First-principles data

At the PBEsol+DMFT at 600 K, paramagnetic level, Ni2 O4 V1 [I4₁/amd, no. 141] (double counting: following, bands: pbesol, kelvin: 600) shows a paramagnetic DFT+DMFT gap of 0.0 eV, a largest long-lived local moment along one axis in paramagnetic DMFT of 1.86 Bohr magnetons and a largest unscreened (instantaneous) local moment along one axis within DMFT of 1.90 Bohr magnetons.

At the r²SCAN+U level, Mg4 O7 V3 [I4/mmm, no. 139] shows a calculated Eg (direct) of 2.76 eV.

At the DFT (r2SCAN) level, C2 Ni2 Y1 [Pm, no. 6] shows an E_f of -0.32 eV atom⁻¹.

At the HSE06 fit to orders level, Li6Mn4TeF12 [I-43m] (transition: Néel) shows a θCW (HSE06, fit to magnetic configurations) of -43 K.

At the DFT (r2SCAN) level, Si1 Zr6 [Pbcm, no. 57] shows a density of 6.23 g/cm^3, a ΔE vs. competing phases of 133 meV per atom, a cohesive energy Ec of 5.77 eV atom⁻¹ and a total density of states (TDOS) at EF of 1.16 per eV per atom.

At the DFT (r2SCAN) level, the (310) surface of antiperovskite Mn3CuN [Pm-3m] shows a specific surface energy of 1.74 J/m^2.

At the DFT (r2SCAN) level, Fe2 Ge2 Tb1 [I4/mmm, no. 139] shows an E_f of -0.48 eV atom⁻¹.

At the DD-r²SCANH level, O2 Ti1 [C2/c, no. 15] shows a difference between the lowest direct and fundamental band gaps (E_dir − Eg) in DD-r2SCANH of 0.03 eV.

According to DFT (r2SCAN), PtGeO4 [P-421m] (no spin) has a density of 9.09 g/cm^3 and a cohesive energy Ec of 4.71 eV atom⁻¹.

According to DFT (r2SCAN), Na1 P1 Ra1 [P6₃/mmc, no. 194] has a calculated Eg (direct) of 1.21 eV.

According to DFT (r2SCAN), Ca1 Sc5 V3 [P2₁/c, no. 14] has a density of 3.45 g/cm^3, a ΔE vs. competing phases of 79 meV per atom, a cohesive energy Ec of 3.95 eV atom⁻¹ and a total density of states (TDOS) at EF of 0.92 per eV per atom.

At the r²SCAN+U level, Cr1 K2 O24 Os3 Sr6 Ti4 [R3̄m, no. 166] shows a magnetisation with non-collinear order allowed of 0.06 T and a net magnetic moment per magnetic atom with unconstrained spin directions of 0.61 Bohr magnetons.

According to DFT (r2SCAN), Fe1 Nb2 [Imma, no. 74] has a magnetic moment of 0.39 μB/atom.

At the r²SCAN+U level, Cu8GeSi3O16 [P-4m2] shows an incompressibility of 117 GPa.

According to hybrid DFT (HSE06), Fe2TiSi [Fm-3m] (temperature: 300, grain: 50) has a κL along c at 300 K (HSE06, phonon BTE) of 98.75 W/m·K.

At the r²SCAN+rVV10 level, Cu1 H9 In4 O12 [P1, no. 1] shows an average volume per atom of 9.4 Å3/atom.

According to DFT (r2SCAN), K2 Nb3 O11 Sb1 [C2/c, no. 15] has a magnetic moment of 0.00 μB/atom.

According to DFT (r2SCAN), Co1 Fe1 Mo2 Pt4 [P4/mmm, no. 123] has a density of 15.66 g/cm^3, a ΔE vs. competing phases of 44 meV per atom, a cohesive energy Ec of 5.72 eV atom⁻¹ and a total density of states (TDOS) at EF of 0.45 per eV per atom.

According to r²SCAN+rVV10, Ba1 Bi1 In2 Sb1 [P2/m, no. 10] has an incompressibility of 35 GPa.

At the DFT (r2SCAN) level, Nb2 Sc1 Si1 Sn2 Zr2 [Ima2, no. 46] shows an E_f of -0.59 eV atom⁻¹.

At the DFT (r2SCAN) level, Ge2 Ni1 Ti2 [Immm, no. 71] shows an E_f of -0.56 eV atom⁻¹.

At the r²SCAN+rVV10 level, Cr2 Ru1 S5 [P1̄, no. 2] shows an average volume per atom of 16.0 Å3/atom.

According to DFT (r2SCAN), Rb3Ti4F16 [P-4m2] has a calculated Eg of 0.00 eV.

At the DFT (r2SCAN) level, Zn9Fe3N8 [P-1] shows a magnetic moment of 0.00 μB/atom.